First-principles data

Ta2Al4C5 (space group R-3m), interstitial S
functional: r2SCAN meta-GGA
binding energy of an extra sulfur atom to the host lattice: -4.69 eV
excess volume of the cell with one added S atom over the pristine cell: 19.4 Å³
net spin moment change of the simulation cell after inserting one sulfur atom: 0.00 μB

Ta5Ge3 (space group I4/mcm), interstitial S
functional: r2SCAN meta-GGA
remark: with the framework broken
binding energy of an extra sulfur atom to the host lattice: -2.47 eV

Ba3Nb16O23 (space group Cmmm), interstitial S
functional: r2SCAN meta-GGA
binding energy of an extra sulfur atom to the host lattice: -2.44 eV
excess volume of the cell with one added S atom over the pristine cell: 17.5 Å³
net spin moment change of the simulation cell after inserting one sulfur atom: 0.91 μB

Ti8C3N2 (space group C2/m), interstitial S
functional: r2SCAN meta-GGA
binding energy of an extra sulfur atom to the host lattice: 2.08 eV
excess volume of the cell with one added S atom over the pristine cell: 12.3 Å³
net spin moment change of the simulation cell after inserting one sulfur atom: 0.00 μB